DFT results

Compound; Symmetry; Functional; Result
LuB4; P4/mbm; r2SCAN meta-GGA; "vF (rms) 7.01 10⁵ m/s; a-axis plasma energy ħω_p 2.99 eV; unscreened plasma frequency along b 2.99 eV; plasma frequency ωp along c 4.27 eV"
MgCu6Ga6; Immm; r2SCAN meta-GGA; vF (rms) 7.47 10⁵ m/s
tetragonal Ta2Ti2Sr3KO12; P-4m2; r2SCAN meta-GGA; vF (rms) 4.05 10⁵ m/s
Ti5Pb3; Cmcm; r2SCAN meta-GGA; "vF (rms) 1.91 10⁵ m/s; a-axis plasma energy ħω_p 1.26 eV; unscreened plasma frequency along b 1.12 eV; plasma frequency ωp along c 2.43 eV"